Simulation summary

Compound & System & Functional & Remark & Average Si-O bond length to the surface [Å] & Mean Bader charge of the largest adsorbed fragment of a molecule [e] & Difference in cell dipole moment, inhibited minus uninhibited surface (positive if its positive end points outward) [e Å] \\
\hline
β-Si3N4(0001) with 6.0 OH and 6.0 NH per nm² & inhibitor layer of (dimethylamino)trimethylsilane (bound by SiMe3(NMe2) + H* → SiC3H9* + C2H7N), 1.50 nm² cell, 0.7 molecules per nm² & r2SCAN+rVV10 & the slab has a lower form & 1.67 & 0.88 & 0.37 \\
amorphous SiO$_{2}$ with 4.1×10¹⁴ OH/cm² & inhibitor layer of (diethylamino)trimethylsilane (bound by SiMe3(NEt2) + H* → SiC3H9* + C4H11N), 0.7 molecules per nm² in a 1.45 nm² surface cell & r2SCAN+rVV10 & one patch of a glass that a learned potential made; the slab has a lower form & 1.65 & 0.89 & 0.07 \\